First-principles data

DFT-PBE predicts that W<sub>3</sub>Si<sub>2</sub>Ge<sub>4</sub> in #42 has a mean distance from Ge to its 10 nearest neighbours of 2.713 Å.